First-principles data

| compound | symmetry | theory | heat of formation [eV atom⁻¹] |
|---|---|---|---|
| AlBPSb | P3m1, no. 156 | RPBE | -0.1 |